InGaZnO4 (amorphous, low density, 4.75 g/cm³), H atom (neighbours Ga at 1.66 Å (which has 3 O), In at 1.98 Å (3 O); nearest O at 2.77 and 2.80 Å) at an O vacancy holding one H (charge 0; as H on metal; the missing O was bonded to 2 In and 1 Ga; nearest metals Ga at 1.8 Å, In at 2.0 Å, In at 3.0 Å, Zn at 3.1 Å and In at 3.8 Å)
functional: HSE06 on r²SCAN geometries
remark: a learned potential made the glass; this form is never the stable one in HSE06
net s spin on the atom (in its PAW sphere): 0.001 electrons